{"compound": "KSrAs", "space_group": "P-6m2", "method": "HSE06", "net spin moment [Bohr magnetons per atom]": 0.00}
{"compound": "BaPtAs", "space_group": "P63/mmc", "method": "r²SCAN, from the optical spectrum", "intraband plasma frequency [eV]": 4.41}